Calculated properties

Formula & System & Theory & ⟨d(P–O)⟩ over 4 O neighbors of the defect P [Å] & ⟨d(B–O)⟩ over 4 O neighbors of the defect B [Å] & Total spin moment m$_{spin}$ [μ_B] \\
\hline
hafnon (HfO$_{4}$Si) & boron-phosphorus pair ($\mathrm{B_{Si}}$–$\mathrm{P_{Si}}$), defect charge 0, Cs point symmetry & r2SCAN & 1.539 & 1.511 & 0 \\